First-principles data

EV93 predicts that a (0 1 0) slab of orthorhombic Cr$_{5}$Fe$_{3}$ (Cmmm) (7.9 Å film) (remark: doubtful: the cells may be in different spin or electronic states, so their differences needn't come from the stated change) has a vacuum work function of 4.32 eV. DFT-r2SCAN gives the (110) surface of YMn4Si2 (Cmmm) (14.7 Å film) a mean NN distance of 2.375 angstrom, a slab thickness between the outermost nuclei of 14.25 angstrom and a minimum atomic pair distance r$_{min}$ of 2.176 angstrom.